Crystal  Symmetry  Case  Method  ΔE_sub [eV]
tetragonal CuPS₃  P4₂/mnm, No. 136  Si_{P} defect, 1/8 substitution  PBEsol  -1.0